Formula; System; Method; Remark; Harmonic wavenumber (intensity-weighted mean) [cm-1]
OH-terminated α-cristobalite SiO2(101) with 4.9 single Si-OH groups per nm²; "band of the bend of OH bonded to Si (mixed with the Si-O stretch of OH bonded to Si; 2 modes per cell) at the reacting site after the step O-H* + Si(nPr)Cl3 → O-SiCl3* + C3H8, 1.6 nm² supercell"; rev-vdW-DF2; "such values missed their lab check in r2SCAN+rVV10; the product may have lower forms"; 857